First-principles data

Fe₄Te₃Se [Imm2, No. 44] by r2SCAN+rVV10 → nearest neighbours (Fe–Se) 2.43 Å, nearest neighbours (Fe–Te) 2.61 Å
Na3Y2InO6 [C2/m] by r²SCAN → nearest neighbours (In–O) 2.23 Å, nearest neighbours (Y–O) 2.28 Å, nearest neighbours (Na–O) 2.44 Å
CaY₁₅O₂₄ [C2, No. 5] by r²SCAN → nearest neighbours (Y–O) 2.22 Å, nearest neighbours (Ca–O) 2.30 Å
NaWF₆ [C2/m, No. 12] by r2SCAN+U → nearest neighbours (W–F) 1.90 Å, nearest neighbours (Na–F) 2.27 Å